Calculated properties

At the DD-PBE0 on HSE06 geometries level, In on Ga's site next to a vacancy of O in β-Ga2O3 (C2/m) (charge +1, spin 1/2, on the Ga site with 4 O at a mean 1.84 Å and the O site with 3 Ga at a mean 1.91 Å, about Cs symmetry, nucleus: Ga with 4 O at 1.82 to 1.92 Å, 5.6 Å from the atom with the most spin) (remark: this charge is never the stable one) shows a ⁶⁹Ga nuclear quadrupole coupling eQV_zz/h of 24.2 MHz and a Voronoi spin population of the atom of 0.003 electrons.

At the PBEsol (partly with r2SCAN force constants) + T-matrix level, the O vacancy in indium gallium zinc oxide (R3m) (ordered model, O site coordinated by 1 Ga and 3 Zn, charge state +2) (remark: not checked against measurements; the defect's scattering is probably a little low; a charged defect's resonance can depend on the cell's size; the real, disordered material conducts heat much less well; a lower structure may have been missed; this charge state may not be the stable one) shows a frequency of the lowest phonon-scattering resonance, sharp or broad, determined from scattering phase shifts of 2.3 THz.

According to harmonic transition-state theory on rev-vdW-DF2, AlI(ads) → Al(ads) + I(ads) on RhAl(110) (Al/Rh termination) with 8.9 O nm⁻² preadsorbed (supercell area of 1.01 nm²) (remark: this method missed its lab check on clean surfaces' barriers; the surface itself rearranges; may include a further rebuilding of the surface; any barrier to entering the layer is left out) has a log10 of the reactive sticking probability at 300 °C, assuming no blocking by the layer of 0.0.

At the PBEsol ΔSCF on r2SCAN+rVV10 geometries level, a surface Hf atom (bonded to 6 O and H; 1.6 Å below the adsorbate-free surface's top heavy atom; one of 2 alike) beside intact adsorbed BH3 on hydroxylated monoclinic HfO<sub>2</sub> (-111) facet with 2.3 terminal OH and 2.3 μ-OH groups per nm² (surface coverage 0.76 nm⁻²) (remark: its lab check passed, but had no case like this; less sure for a transition metal in a compound) shows a Hf 4f7/2 core-level shift with respect to the substrate line of 0.23 eV.

According to transition-state theory on RPBE//r2SCAN+rVV10, the reaction O-Y(C5H5)2* + H2O → O-Y(C5H5)(OH)* + CpH (co-reactant's ligand exchange; following O-H* + YCp3 → O-Y(C5H5)2* + CpH; the grafted Y is bonded to one O and one OH of the surface) on α-cristobalite SiO2(101) with 4.9 single silanols per nm² (1.63 nm² cell) (remark: r2SCAN+rVV10 missed its lab check on barriers) has a log10(k<sub>f</sub>/s⁻¹) at 400 °C starting from the adsorbed pre-reaction complex of 5.2.

At the rev-vdW-DF2 level, the band of the Si-H stretch of SiH bonded to three Si (2 modes per cell) beside the reacting site before the step Ge2H6(g) → GeH3* + GeH3* (at two bonded surface atoms (bare Ge and bare Ge)) on otherwise H-covered Si(110) (1.3 nm² cell) shows a mean bond distance of the stretching bonds of 1.509 Å.

At the dielectric-dependent r2SCAN hybrid on r2SCAN geometries level, P-site Bi in the core of the 90° P-core Shockley partial in indium(III) phosphide (F-43m) (Burgers vector 1/6⟨112⟩, line along ⟨110⟩, glide plane (111), core structure: glide set, with the double-period reconstruction, one defect per 16.7 Å of line) (remark: the same calculation in r2SCAN missed its lab check in Si) shows a defect–dislocation binding energy for q = 0, positive for attraction of 0.54 eV.

According to HSE06 on r2SCAN+rVV10 geometries, ZrSSe (S/Zr/Se, bottom to top) atop monolayer ZrS<sub>2</sub>, AbC AcB stacking (stacking listed bottom to top, anions in uppercase, layers strained to a common in-plane lattice constant) (remark: not checked against measurements) has a calculated bandgap energy of 1.32 eV.